Computed values

## In4GaN5 (#82)
r²SCAN results
lowest zone-center optical phonon frequency (negative if imaginary): 124.4 cm-1

## IrPdSi (#216)
PBEsol results
lowest zone-center optical phonon frequency (negative if imaginary): 209.7 cm-1
λ: 0.165
electron mean free path at 300 K: 28.29 nm